bixbyite In₂O₃ in Ia3̄, complex formed by O-site F and interstitial F (F_O–Fᵢ), charge-state-specific ground-state geometry; r2SCAN meta-GGA (remark: not checked against measurements); lowest principal value of the elastic dipole (positive if it expands the crystal) (charge 0): 3.7 eV; middle principal value of the elastic dipole (positive if it expands the crystal) (charge 0): 8.9 eV; highest principal value of the elastic dipole (positive if it expands the crystal) (charge 0): 10.0 eV
gas-phase reaction Ga(iPr-amd) + H2O → Ga(OH) + HiPr-amd, iPr-amd: N,N'-diisopropylacetamidinato; ωB97M-V//PBE0-D3(BJ) (remark: not checked against measurements); reaction enthalpy at 298 K: -11.1 kJ/mol; Gibbs energy of reaction at 298 K and 1 bar: -15 kJ/mol; Gibbs energy of reaction at 500 K and 1 bar: -19 kJ/mol; Gibbs energy of reaction at 700 K and 1 bar: -24 kJ/mol
Sn in place of one Al atom 2.2 Å below the Al/Ir-terminated IrAl(110) surface; RPBE on rescaled rev-vdW-DF2 geometries (remark: the same calculation in rev-vdW-DF2 missed its lab check on pure metals); substitution energy (Sn taken from solid α-Sn, Al returned to solid Al): 2.53 eV; segregation energy (from the like site 4.4 Å deep, negative if this site is favored): -0.37 eV
S substituting for Sc at the Σ5 (210)[001] symmetric tilt grain boundary in L12 Al3Sc, one solute atom per 1.12 nm²; r2SCAN meta-GGA (remark: not checked against measurements; the solute relaxes over 1 Å off that site); segregation energy from a substitutional site in bulk Al3Sc (negative if bound) (most stable site): -1.31 eV